Ba3SrF8 (space group #221); DFT-PBEsol; mean atomic volume 18 Å³/atom